Calculated properties

1. Al5NP3As (Imm2): PBEsol bulk modulus B 95 GPa
2. Cd2ZnCuSc3Si2 (Amm2): SevenNet-l3i5 (machine-learned potential) bulk modulus B 93 GPa